TiWB3 in Cmcm, (170) facet | r2SCAN | work function: 4.63 eV
CsTa2Se4 in P-6m2 | r2SCAN | computed least direct gap: 0.12 eV | computed band gap with spin-orbit coupling: 0.00 eV